Simulation summary

We ran r2SCAN+rVV10 on the reaction O-H* + O-AlMeCl* → (O)2AlCl* + CH4 (later ligand exchange; following O-H* + AlMe2Cl → O-AlMeCl* + CH4; the grafted Al is bonded to one O and one OH of the surface) on OH-covered a-InGaZnO$_4$ with 6.9 OH nm⁻² (1.16 nm² slab cell) (remark: one patch of a glass that a learned potential made) and found that its transition-state interatomic distance of the H–C bond made in the reaction is 1.43 Å, its d(O–H) at the TS (bond cleaved) is 1.26 Å, its d(Al–C) at the TS (bond cleaved) is 2.12 Å and its lower bound on the imaginary frequency of the transition state is 1313 cm^-1.